Simulation summary

TiPt2Se3Te3 (P31m), +2.4% biaxial strain in the (0001) plane, other dimensions held by r²SCAN+D3(BJ) -> calculated band-gap energy 0.17 eV
Nb4VRh5 (P4/mmm, No. 123) by BEEF-vdW -> mean density of states in a window of roughly ±0.2 eV centred on E_F 0.926 states/eV per atom